Simulation summary

NaCl-type ThSe, (1 0 0) surface / GGA-PBE / surface energy σ: 0.69 J m⁻²
KIrB (P63/mmc) / r²SCAN / E_form: -0.10 eV atom⁻¹
YOF (P-43m, No. 215), ion: F, by: vacancy, directions: 3 / r²SCAN (on a learned potential's structures, which DFT didn't relax again where its forces were small, with any size correction from that potential's own relaxations) / 3D percolation barrier for vacancy-mediated F migration: 0.37 eV
marcasite FeS2, (1 0 1) surface / HSE06, with the vacuum from r²SCAN+rVV10 / ionization potential from the HSE06 hybrid functional: 5.61 eV / electron affinity χ calculated with HSE06: 3.39 eV
Al34Ga14N48:Sn / VASP (PBEsol, Makov-Payne) / depth of the thermodynamic transition level ε(+/−): 0.0691 eV / U_eff: -0.0403 eV / vertical ionization energy of the defect: 1.27 eV
−2.3%-strained Si(111) with a mixed 2:1 H/I termination / HSE / ionisation potential: 5.16 eV / electron affinity χs: 4.30 eV
BaTm2O4 (Pnma) / r²SCAN / E_form: -3.68 eV atom⁻¹
IrTeSe (Pnma, No. 62) / r²SCAN / E_form: -0.36 eV atom⁻¹
TaNbW2S8 (Pmm2) / r²SCAN+rVV10 / E_form: -1.05 eV atom⁻¹
rocksaline MgWN2 / r²SCAN / cell volume per atom: 9.7 Å3/atom
TmCu2Si2 (I4/mmm, No. 139) / r²SCAN / cell volume per atom: 15.2 Å3/atom
CdZn4Cl10 (P42/n) / r²SCAN+rVV10 / mass density: 3.29 g cm⁻³ / energy above the lowest-energy combination of other phases: 22 meV/atom / atomization energy per atom: 2.81 eV atom⁻¹
Nd2BeTiO6 (R-3, No. 148), (0001) surface / r²SCAN (remark: 4f levels left out) / ionisation energy: 5.37 eV
Zn2ScO2N (R-3m) / HSE06+D3 / theoretical minimum vertical gap between the valence and conduction bands: 1.97 eV / mass density: 5.34 g cm⁻³
CaCu2Si2 (I4/mmm), (101) surface / r²SCAN / WF: 2.72 eV
Ni9Si4B2 (I-42m, No. 121) / r²SCAN / mass density: 7.25 g cm⁻³ / energy above the lowest-energy combination of other phases: -3 meV/atom / atomization energy per atom: 5.32 eV atom⁻¹ / density of states at the Fermi energy: 0.33 per eV per atom